- (210) F5GeV surface (C2/c): r²SCAN surface formation energy 0.12 J m-2